Calculated properties

Compound & System & Method & Remark & Vertical trap level above E_V of Si₀.₇₅Ge₀.₂₅, charge state +1 → 0 [eV] & Relaxation energy after the vertical transition from charge +1 to 0 [eV] & Vertical trap level above E_V of Si₀.₇₅Ge₀.₂₅, charge state 0 → +1 [eV] & Relaxation energy after the vertical transition from charge 0 to +1 [eV] & Mass-weighted distortion ΔQ (+1/0) [amu^½ Å] \\
\hline
Si vacancy near the interface of nitrided SiO2 on Si0.75Ge0.25(110) strained to Si & depth in Si₀.₇₅Ge₀.₂₅ = 8.5 Å relative to interface 1, first-shell neighbours 3×Ge, 1×Si & HSE06 & one site in one model; one charge is only metastable; this method missed its lab check & 0.16 & 0.29 & -0.38 & 0.25 & 9.3 \\
near-interface hydrogen interstitial in HfO₂/SiO₂/strained Si₀.₇₅Ge₀.₂₅(001) (lattice-matched in plane to Si) & 3.7 Å into the Si0.75Ge0.25 from interface 1, the upper (001) face of Si0.75Ge0.25 against SiO2, bonded to 2 Si at charge +1, bonded to 1 Si at charge -1 & HSE06 & one site in one model; this method missed its lab check & 0.65 & 0.12 & 0.41 & 0.12 & 1.6 \\